DFT results

According to ωB97M-V/SMD//B3LYP-D4 with no outer waters, the aqueous equilibrium [HfCl5(H2O)]⁻ + Cl⁻ ⇌ [HfCl6]²⁻ + H2O (remark: this method missed its lab check; the method's mean absolute error on like measurements is 8.1 log units) has a decadic logarithm of the complexation constant at 25 °C of 4.7 and a standard reaction Gibbs energy at 25 °C of -27.0 kJ mol⁻¹.
At the LC-ωPBE-D3(BJ)/SMD//B3LYP-D4 with no outer waters level, the aqueous equilibrium [Cr(H2O)6]³⁺ + C6H4O2²⁻ ⇌ [Cr(C6H4O2)(H2O)4]⁺ + 2 H2O (ligand, in any protonation state: catecholate) (remark: the same calculation in ωB97M-V/SMD missed its lab check; the method's mean absolute error on like measurements is 8.8 log units) shows a decadic logarithm of the complexation constant at 25 °C of 47.2.
According to ωB97M-V/SMD//B3LYP-D4 with 12 explicit outer waters plus a DLPNO-CCSD(T) correction found without them, the aqueous complexation reaction [In(H2O)6]³⁺ + C4H4NO2⁻ = [In(C4H4NO2)(H2O)5]²⁺ + H2O (ligand, in any protonation state: succinimidate) (remark: the same calculation in ωB97M-V/SMD missed its lab check; the method's mean absolute error on like measurements is 2.3 log units; a structure keeps a stray imaginary mode) has a decadic logarithm of the complexation constant at 25 °C of 9.3.
According to r²SCAN-D4/SMD//B3LYP-D4 with 12 explicit outer waters, the ligand substitution [Al(H2O)6]³⁺ + C3H5O3⁻ → [Al(C3H5O3)(H2O)4]²⁺ + 2 H2O in water (ligand, in any protonation state: L-lactate) (remark: the same calculation in ωB97M-V/SMD missed its lab check; the method's mean absolute error on like measurements is 1.9 log units) has a decadic logarithm of the complexation constant at 25 °C of 6.0.
According to r²SCAN-D4/SMD//B3LYP-D4 with no outer waters, the aqueous equilibrium [Pb(NO3)(H2O)4]⁺ + NO3⁻ ⇌ [Pb(NO3)2(H2O)2] + 2 H2O (ligand, in any protonation state: nitrate) (remark: the same calculation in ωB97M-V/SMD missed its lab check; the method's mean absolute error on like measurements is 8.8 log units; a structure keeps a stray imaginary mode) has a decadic logarithm of the complexation constant at 25 °C of 4.7.
According to ωB97M-V/SMD//B3LYP-D4 with no outer waters, the equilibrium in water between reactants [Au(H2O)2]⁺ + C2H8N2 and products [Au(C2H9N2)(OH)]⁺ + H2O (ligand, in any protonation state: ethylenediamine) (remark: this method missed its lab check; the method's mean absolute error on like measurements is 8.1 log units) has a decadic logarithm of the complexation constant at 25 °C of 16.1 and a standard reaction Gibbs energy at 25 °C of -91.8 kJ mol⁻¹.
According to r²SCAN-D4/SMD//B3LYP-D4 with no outer waters, the reaction [Ni(H2O)6]²⁺ + C2O4²⁻ ⇌ [Ni(C2O4)(H2O)4] + 2 H2O in aqueous solution (ligand, in any protonation state: oxalate) (remark: the same calculation in ωB97M-V/SMD missed its lab check; the method's mean absolute error on like measurements is 8.8 log units) has a decadic logarithm of the complexation constant at 25 °C of 15.9.
At the PBE0-D3(BJ)/SMD//B3LYP-D4 with 12 explicit outer waters level, the aqueous equilibrium [LaF5(H2O)]²⁻ + F⁻ ⇌ [LaF6(H2O)]³⁻ (remark: the same calculation in ωB97M-V/SMD missed its lab check; the method's mean absolute error on like measurements is 2.2 log units) shows a decadic logarithm of the complexation constant at 25 °C of -4.1.
At the ωB97M-V/C-PCM//B3LYP-D4 with no outer waters level, the complexation equilibrium [Fe(H2O)6]²⁺ + CN⁻ ⇌ [Fe(CN)(H2O)5]⁺ + H2O in water (ligand, in any protonation state: cyanide) (remark: the same calculation in ωB97M-V/SMD missed its lab check) shows a decadic logarithm of the complexation constant at 25 °C of 9.3.
According to r²SCAN-D4/SMD//B3LYP-D4 with no outer waters, the displacement of H2O from [Fe(H2O)6]³⁺ by CH4N2S to form [Fe(CH4N2S)(H2O)5]³⁺ in aqueous solution (ligand, in any protonation state: thiourea) (remark: the same calculation in ωB97M-V/SMD missed its lab check; the method's mean absolute error on like measurements is 8.8 log units) has a decadic logarithm of the complexation constant at 25 °C of 5.1.
According to PBE0-D3(BJ)/SMD//B3LYP-D4 with 12 explicit outer waters, the ligand substitution [Fe(H2O)6]³⁺ + C3H5O3⁻ → [Fe(C3H5O3)(H2O)4]²⁺ + 2 H2O in water (ligand, in any protonation state: L-lactate) (remark: the same calculation in ωB97M-V/SMD missed its lab check; the method's mean absolute error on like measurements is 2.2 log units) has a decadic logarithm of the complexation constant at 25 °C of 3.7.
At the DLPNO-CCSD(T)/CBS//B3LYP-D4 plus ωB97M-V/SMD solvation with no outer waters level, the displacement of 3 H2O from [Pb(H2O)6]²⁺(aq) by C3H3N2⁻(aq) to form [Pb(C3H4N2)(OH)(H2O)2]⁺(aq) (ligand, in any protonation state: pyrazole) (remark: the same calculation in ωB97M-V/SMD missed its lab check; the method's mean absolute error on like measurements is 9.5 log units) shows a decadic logarithm of the complexation constant at 25 °C of 16.3.